Simulation summary

Compound	System	Theory	Remark	Result
a-SiO2 slab with a surface OH concentration of 4.1 per nm²	reaction (O)2Al(OiPr)* + H2O → (O)2Al(OH)* + iPrOH (co-reactant's ligand exchange; following O-H* + AlMe2(OiPr) → O-AlMe(OiPr)* + CH4 and then O-H* + O-AlMe(OiPr)* → (O)2Al(OiPr)* + CH4; the grafted Al is bonded to two O, one OH and one Si of the surface), computational cell spanning 1.45 nm^2	HSE06-D3(BJ)//r2SCAN+rVV10 with a ωB97M-V cluster correction	not checked against measurements; one patch of a glass that a learned potential made	reaction energy from separated reactants to separated products 0.30 eV; ΔE (separated reactants → adsorbed products, before desorption) -1.55 eV; ΔE_des (gaseous product) 1.85 eV
bare tetragonal W2N(001), of the β-Mo2N type	etch step HBr(g) → Br (on 2 W) + H (on 1 W) (HBr splitting its H-Br bond, starting over W and N), in-plane supercell area: 1.46 nm2	r2SCAN+rVV10	the surface is metastable, as it has a lower form	zero-point energy correction to the reaction energy, from separated reactants to product 0.07 eV
elementary step N2O* → NO* + N* on (CH3)3CN-covered Mo(110) with 2.9 preadsorbed (CH3)3CN per nm²	periodic surface cell of 1.75 square nanometres	harmonic transition-state theory on RPBE//rev-vdW-DF2	-	log10 kb (s⁻¹ per site, unit coverages) at 300 °C -7.5; log10 of the reactive sticking probability at 300 °C, assuming no blocking by the layer 0.0
aqueous half-reaction [WOF(OH)3]⁻ + H2O + e⁻ ⇌ [WF(OH)5]²⁻	-	ωB97M-V/C-PCM//B3LYP-D4 with no outer waters and a literature proton hydration energy	the same calculation in ωB97M-V/SMD missed its lab check	standard reduction potential E° versus the standard hydrogen electrode -1.95 V